Ni in No. 225, step along [010] on the (100) surface, unreconstructed, one layer high, from the vicinal (501) surface with terraces 8.7 Å wide
functional: RPBE on rescaled PBEsol geometries
remark: such dipoles came out smaller than the few measured ones
step dipole moment per period (positive if it lowers the work function): 0.175 D

Pt in No. 225, B step (close-packed, with a triangular microfacet) on the (111) surface, unreconstructed, one layer high, from the vicinal (221) surface with terraces 8.0 Å wide
functional: GGA-PBEsol
remark: such dipoles came out smaller than the few measured ones
step dipole moment per period (positive if it lowers the work function): 0.177 D